Simulation summary

Crystal & System & Method & Remark & Binding energy (positive if bound) relative to a free Cl atom (charge +1 before and after) [eV] & Binding energy (positive if bound) relative to a free Cl atom (charge -1 before and after) [eV] & Binding energy (positive if bound) relative to a free Cl atom (Fermi level at the VBM of Si) [eV] \\
\hline
N vacancy near the Si$_{3}$N$_{4}$-on-Si(001) interface after Cl addition to the defect & 0.1 Å into the Si from interface 1 & HISS & one site in one model; not checked against measurements & 3.52 & 2.58 & 3.96 \\